Calculated properties

| crystal | symmetry | functional | spin-orbit-induced spin splitting in the valence band [meV] | VB spin-splitting coefficient α [eV Å] | conduction-band spin splitting Δ<sub>c</sub> [meV] | spin-splitting coefficient α for conduction electrons [eV Å] |
|---|---|---|---|---|---|---|
| NaY(BH4)4 | Cmcm | r2SCAN with spin–orbit coupling | 0.00 | 0.00 | 0.00 | 0.00 |
| GeHTe | P-1 | r2SCAN with spin–orbit coupling | 0.00 | 0.00 | 0.00 | 0.00 |